First-principles data

* InB3N4 in No. 215, -0.75% biaxial strain in the (001) plane: GGA-PBE (remark: doubtful) hole effective mass (harmonic mean over directions) 0.997 m0
* T2-MgAl2C2, +1.6% biaxial strain in the (11-20) plane: LDA (VWN) (remark: doubtful) hole effective mass (harmonic mean over directions) 0.619 m0